| Formula | Symmetry | System | Functional | Result |
|---|---|---|---|---|
| monoclinic zinc succinate (ZnH₄C₄O₄) | #15 | - | DFT (r2SCAN) | main component V_zz of the EFG tensor at Zn 1.38 ×10²¹ V/m²; EFG asymmetry (Zn) 0.75; magnitude of C_Q(Zn) 4.08 MHz; highest Zn NQR frequency 1.13 MHz |
| Y2NiAg | Amm2 | - | DFT (r2SCAN) | yttrium 4d occupation number per atom 2.1; normalized first moment of the occupied Y 4d projected density of states about E_F -1.78 eV; nickel 3d occupation number per atom 8.9; normalized first moment of the occupied Ni 3d projected density of states about E_F -1.61 eV; silver 4d occupation number per atom 9.7; normalized first moment of the occupied Ag 4d projected density of states about E_F -5.74 eV |
| Ba2MnScTe5 | Cmc21 | - | r2SCAN+rVV10 | total DOS at the Fermi energy calculated with SOC 0.27 per eV per atom |
| trigonal PdPtSb₂ | #164 | - | DFT (r2SCAN) | total DOS at the Fermi energy calculated with SOC 0.47 per eV per atom |
| orthorhombic ytterbium dihydride (YbH₂) | #62 | - | hybrid DFT (HSE06) | theoretical band gap 1.8 eV |
| tetragonal LaCuZnSi₂ | #119 | - | DFT (r2SCAN) | bare Drude plasma energy 3.71 eV; minimum unscreened plasma energy over polarizations 3.26 eV; lowest plasmon energy 14.86 eV; absorptance averaged over the solar spectrum in the opaque limit 46 %; visible light transmittance of a 10 nm film 21 %; hyperbolic bandwidth 0.00 eV |
| tetragonal NaLi₂AsS₄ | #121 | - | DFT (r2SCAN) | magnitude of C_Q(Li) 0.119 MHz; highest Li NQR frequency 0.060 MHz; main component V_zz of the EFG tensor at As 0.36 ×10²¹ V/m²; EFG asymmetry (As) 0.00; magnitude of C_Q(As) 2.69 MHz; highest As NQR frequency 1.34 MHz |
| TlNpVO6 | C2 | - | r2SCAN+U | shortest V–O bond length 1.70 Å; shortest Np–O bond length 1.77 Å; shortest Tl–O bond length 2.84 Å |
| monoclinic La₃Zn₄In₇ | #12 | - | DFT (r2SCAN) | Drude plasma frequency 3.73 eV; Fermi velocity v_F (rms) 5.69 ×10⁵ m/s; ρ_0 × λ 21.4 ×10⁻¹⁶ Ω m²; lowest Drude plasma frequency 3.25 eV; highest plasma frequency ω_p in any direction 4.09 eV; ρλ along the most favorable axis 18.2 ×10⁻¹⁶ Ω m² |
| monoclinic Ba₈IrPtAu₂ | #10 | Ir-193 Mossbauer data | DFT (r2SCAN) | isomeric shift of iridium referred to Ir metal 3.06 mm/s |
| orthorhombic SrCa₂Po₃ | #71 | - | hybrid DFT (HSE06) | theoretical band gap 2.1 eV |
| orthorhombic Ca₂Cu₃As₄ | #72 | - | DFT (r2SCAN) | CIE L* 70; redness (a*) 0.00; b* coordinate in CIELAB colour space 2; C* value in CIELAB color space 2 |
| C13H14FNO2S2Si | P-1 | - | r2SCAN+rVV10 | ΔE(VB1–VB2) 0.10 eV |
| tetragonal AgCu₂TiS₄ | #121 | - | DFT (r2SCAN) | DOS at the Fermi level 0.74 per eV per atom |
| orthorhombic Ta₅Ru₆Pd | #71 | - | DFT (r2SCAN) | mean Bader effective charge Q_B of Ta 1.35 e; mean Bader effective charge Q_B of Ru -1.03 e; mean Bader effective charge Q_B of Pd -0.58 e |
| Ba8Bi3PBr4 | R-3m | - | r2SCAN+rVV10 | main component V_zz of the EFG tensor at Bi 12.4 ×10²¹ V/m²; EFG asymmetry (Bi) 0.30; magnitude of C_Q(Bi) 126 MHz; highest Bi NQR frequency 20.9 MHz; main component V_zz of the EFG tensor at P 1.53 ×10²¹ V/m²; EFG asymmetry (P) 0.00 |